Simulation summary

compound, space group, functional, remark, "energy of mixing ΔE_mix (reference states: In3Ga3Al2N8 and In3Ga3B2N8, both in space group Cm) [meV atom⁻¹]"
In3Ga3AlBN8, "Cm, no. 8", PET-MAD-S 1.6 (machine-learned potential), doubtful: the cell and its end members may not have kept one structure, 45.20